[PET-OMAD-S (machine-learned potential)] marcasite-type RuN2, (0 0 1) face, 6.7 Å slab: surface energy per unit area = 1.76 J/m²
[HSE06] PdGaO2 (R-3m), (11-20) face, 4.4 Å slab: WF = 4.11 eV
[PBEsol] MgScMoO4 (Imma) (remark: doubtful: a reported test of magnetic order or of stability may not show what is said of it): density of states N(E) averaged over approximately EF ± 0.4 eV = 0.367 states/eV per atom
[HSE06] Ga2Al2BAs5 (R3m), neutral vacancy on the gallium sublattice (site 2 of 2), 40-atom cell, chemical potentials of the pure elements (remark: doubtful: it includes the strain energy of another functional's geometry): energy of formation = 3.73 eV
[HSE06] ScCoCuIn (F-43m), (110) surface, 8.8 Å film: density of states N(E) averaged over approximately EF ± 0.2 eV = 0.456 states/eV per atom, near-EF spin polarization = -1.84 %, highest spin magnetic moment among all atomic sites = 1.844 Bohr magnetons
[PBEsol] CrRu6Pd2 (Immm): E_form = 0.11 eV per atom
[optPBE-vdW] MnFeAl2 (Fm-3m), (110) surface, 4.1 Å film: density of states N(E) averaged over approximately EF ± 0.2 eV = 0.674 states/eV per atom, near-EF spin polarization = -25.63 %, highest spin magnetic moment among all atomic sites = 2.852 Bohr magnetons
[r2SCAN] wurtzite-stannite Cu2ZnGeS4 (Pmn21), I substituting for S (site 1 of 3), 1 in 16: substitutional energy = 1.92 eV
[PBEsol] Y4SnPTe2 (P2/m), iodine dopant on a tellurium site (site 1 of 2), substituted fraction x = 1/8: density of states N(E) averaged over approximately EF ± 0.4 eV = 0.350 states/eV per atom
[PET-OMat-S (machine-learned potential)] AgAl3P2Te2 (P-4m2): cell volume per atom = 25.7 Å3/atom
[r2SCAN] Zr3NbN3 (Cmcm), (0 1 0) face, 9.0 Å slab: surface energy per unit area = 1.61 J/m²
[r2SCAN] Rb3Ag3As2 (R-3m): bulk modulus K = 24 GPa